We ran HSE06+D3 on AsSe2 [C2/m] and found that its average layer spacing d_avg is 5.401 Å.

When B2S2O9 [C2] is calculated with HSE06+D3, the average layer spacing d_avg is 8.638 Å.

We ran r2SCAN+D3(BJ) on monoclinic HfNbS2Te2 [P2/m] and found that its average layer spacing d_avg is 6.522 Å.

When monoclinic ordered Hf0.5Zr0.5S2 [C2/m] is calculated with r2SCAN+D3(BJ), the average layer spacing d_avg is 5.861 Å.

When monoclinic HfPt3Se8 [C2/m] is calculated with HSE06+D3, the average layer spacing d_avg is 6.020 Å.

We ran r2SCAN+D3(BJ) on monoclinic W2MoS6 [Cm] and found that its average layer spacing d_avg is 6.165 Å.

We ran HSE06+D3 on monoclinic Hf3S2Se2Te2 [C2] and found that its average layer spacing d_avg is 6.604 Å.

When Hf2ZrS4Se2 [C2] is calculated with HSE06+D3, the average layer spacing d_avg is 6.171 Å.

When monoclinic NbSnS4 [C2/m] is calculated with r2SCAN+D3(BJ), the average layer spacing d_avg is 5.736 Å.

When BiIn2SbTe6 [Pm] is calculated with r2SCAN+D3(BJ), the average layer spacing d_avg is 10.21 Å.

We ran HSE06+D3 on monoclinic InClBr2 [C2] and found that its average layer spacing d_avg is 6.444 Å.

When monoclinic NaH2I [P21/m] is calculated with HSE06+D3, the average layer spacing d_avg is 9.492 Å.

We ran r2SCAN+D3(BJ) on Bi2Sb4S4Te5 [Cm] and found that its average layer spacing d_avg is 10.03 Å.

We ran r2SCAN+D3(BJ) on Pt3Se4Te2 [Cm] and found that its average layer spacing d_avg is 5.151 Å.

We ran HSE06+D3 on monoclinic Hf3Zr2S8Te2 [Cm] and found that its average layer spacing d_avg is 6.369 Å.

We ran r2SCAN+D3(BJ) on monoclinic VSn2Se6 [C2/m] and found that its average layer spacing d_avg is 5.943 Å.

When monoclinic InSbTe3 [P2/m] is calculated with r2SCAN+D3(BJ), the average layer spacing d_avg is 10.21 Å.

We ran r2SCAN+D3(BJ) on monoclinic ordered WSe0.5Te1.5 [Pm] and found that its average layer spacing d_avg is 7.069 Å.

When monoclinic HfTiS2Se2 [Pm] is calculated with r2SCAN+D3(BJ), the average layer spacing d_avg is 5.977 Å.

We ran HSE06+D3 on monoclinic Sn2WMo2S10 [Cm] and found that its average layer spacing d_avg is 6.212 Å.

We ran HSE06+D3 on monoclinic Bi2Sb2Se3Te3 [P2/m] and found that its average layer spacing d_avg is 10.14 Å.

When monoclinic IrPS3Se [C2/m] is calculated with HSE06+D3, the average layer spacing d_avg is 6.031 Å.

When monoclinic TiMnS4 [P2/m] is calculated with r2SCAN+rVV10, the average layer spacing d_avg is 5.882 Å.

We ran r2SCAN+D3(BJ) on monoclinic HfZr2STe5 [Cm] and found that its average layer spacing d_avg is 6.719 Å.

We ran r2SCAN+D3(BJ) on monoclinic USb2O6 [C2/m] and found that its average layer spacing d_avg is 4.939 Å.

We ran r2SCAN+D3(BJ) on monoclinic HfTiSSe3 [C2/m] and found that its average layer spacing d_avg is 6.056 Å.

We ran r2SCAN+D3(BJ) on monoclinic Mo3S2Se3Te [Cm] and found that its average layer spacing d_avg is 6.522 Å.

When monoclinic In2Te5 (diindium pentatelluride) [C2/m] is calculated with HSE06+D3, the average layer spacing d_avg is 6.866 Å.

When Zr2TiSn2Se10 [C2/m] is calculated with HSE06+D3, the average layer spacing d_avg is 6.317 Å.

We ran r2SCAN+D3(BJ) on monoclinic W2Mo3S2Se8 [Cm] and found that its average layer spacing d_avg is 6.470 Å.

When monoclinic PtSnNb2S8 [Pm] is calculated with r2SCAN+rVV10, the average layer spacing d_avg is 5.716 Å.

We ran r2SCAN+D3(BJ) on monoclinic In7GaSe5S3 [Pm] and found that its average layer spacing d_avg is 8.321 Å.